Computed values

Within r2SCAN, the (110) surface of tetragonal inverse spinel Mg2SnO4 (terminated by a half layer of Mg, with MgO2 beneath) is found to have a surface energy of 1.38 J/m2.
Within r2SCAN, a pair made of a Sn-site vacancy and Sb on the Sn site in rutile SnO2 (remark: the host may rearrange around Sb_Sn–v_Sn(0); Sb_Sn–v_Sn can rearrange into a lower defect) is found to have a transition level above valence band (0/-2) of 0.97 eV.
Within r²SCAN with HSE06 band edges, a Ru-site vacancy in arsenopyrite-type RuSbTe (remark: further charges may be stable) is found to have a transition level above valence band (+1/0) of 0.51 eV, a transition level below conduction band (+1/0) of 0.56 eV, a transition level above valence band (0/-1) of 0.63 eV and a transition level below conduction band (0/-1) of 0.43 eV.
Within HSE06, the (110) surface of MgZn7Se8 in F-43m (ending in Zn4Se4 over MgZn3Se4, from the bulk band edges) is found to have an ionization energy of 6.45 eV.